Within r2SCAN+D4, monoclinic As$_{2}$Te$_{2}$Se (C2/m) is found to have a B$_{0}$ of 23 GPa. MgBe3S4 (I-42m) was studied in r²SCAN, where its B$_{0}$ equals 86 GPa. rhombohedral ScInO$_{3}$ (R$\bar{3}$) was studied in r²SCAN, where its B$_{0}$ equals 183 GPa. Within r2SCAN+U, rhombohedral Ni$_{2}$Rh$_{3}$O$_{8}$ (R$\bar{3}$m) is found to have a B$_{0}$ of 105 GPa.